Within binary-encounter-Bethe (BEB) theory on G0W0 levels//ωB97X-D3(BJ), gaseous Sn(O)H (name: hydridooxotin) (remark: not checked against measurements) is found to have a 10 eV total electron ionisation (EI) cross-section of 0.0604 Å², a 12 eV total electron ionisation (EI) cross-section of 0.519 Å², a 15 eV total electron ionisation (EI) cross-section of 1.51 Å², a 20 eV total electron ionisation (EI) cross-section of 3.06 Å², a 30 eV total electron ionisation (EI) cross-section of 4.90 Å² and a 50 eV total electron ionisation (EI) cross-section of 6.15 Å².